Simulation summary

Compound  Symmetry  Case  Functional  Remark  Result
ZrO2 on Al2O3 (both amorphous)  -  Zr atom (bonded to 5 O at 1.97 to 2.29 Å; 2.1 Å from the defect's centre; 0.4 Å into the amorphous ZrO2 from the interface) at an O vacancy (charge 0; 0.3 Å into the amorphous Al2O3 from the interface) in a stack  HSE06 ΔSCF  atoms' shifts narrowly missed their lab check; one small model of the interface  Zr 3d binding energy shift relative to the average inside the defect-free amorphous ZrO2 -0.93 eV
HZO (HfZrO4)  Pc, no. 7  Y at the Hf position, polar orthorhombic phase, Hf and Zr in alternate (001) planes, charge -1, atom: Zr with 7 O at 2.04 to 2.31 Å, 3.7 Å from the defect  r2SCAN ΔSCF  such values missed their lab check, which had only other elements  Zr 3d BE shift vs. pristine crystal -0.25 eV; initial-state Zr 3d binding-energy shift with respect to the pristine crystal -0.26 eV; final-state relaxation contribution to the Zr 3d BE shift from the perfect-lattice value 0.01 eV
m-zirconium dioxide  -  Al at the Zr position complexed with F at the O position, charge 0, on the O site with 3 Zr at 2.05 to 2.16 Å, atom: Zr with 6 O at 2.04 to 2.25 Å and 1 F at 2.20 Å, 2.2 Å from the defect  PBEsol ΔSCF on r2SCAN geometries  such values missed their lab check, which had only other elements  Zr 3d BE shift vs. pristine crystal 0.27 eV
amorphous SiO2 with an orthorhombic Hf0.5Zr0.5O2(100) overlayer  -  Zr atom (bonded to 6 O at 1.99 to 2.20 Å; 2.4 Å from the defect's centre; 3.8 Å into the orthorhombic Hf0.5Zr0.5O2 from the interface) at an O vacancy (charge +2; 3.0 Å into the orthorhombic Hf0.5Zr0.5O2 from the interface) in a stack  r2SCAN ΔSCF on HSE06 geometries  atoms' shifts narrowly missed their lab check; one small model of the interface; the alloy is an ordered stand-in  Zr 3d binding energy shift with respect to the same atom without the defect 0.42 eV
O-enriched TiN(001)/monoclinic ZrO2(010)/TiN(001) heterostructure (O excess of 5.5 nm⁻²)  -  Zr atom (bonded to 7 O at 2.09 to 2.39 Å; 2.3 Å from the defect's centre; 3.1 Å into the monoclinic ZrO2(010) from the electrode's outer plane) at an O vacancy (2.0 Å into the monoclinic ZrO2(010) from the electrode's outer plane) in a stack  r2SCAN ΔSCF  atoms' shifts narrowly missed their lab check; one small model of the interface; includes a wider rearrangement of the stack; atoms move off their sites; the defect has rebonded away from its first site; without the defect, a final state screened by an electron from the metal, up to 1 eV under the poorly screened one; a final state screened by an electron from the metal, up to 1 eV under the poorly screened one  Zr 3d binding energy shift with respect to the same atom without the defect 0.16 eV
m-ZrO2(001)/a-SiO2 heterostructure  -  Zr atom (bonded to 6 O at 1.91 to 2.22 Å; 1.7 Å into the monoclinic ZrO2 from the interface) in a stack  r2SCAN ΔSCF on HSE06 geometries  atoms' shifts narrowly missed their lab check; one small model of the interface  ΔBE of Zr 3d (reference: mean line inside monoclinic ZrO2) -0.27 eV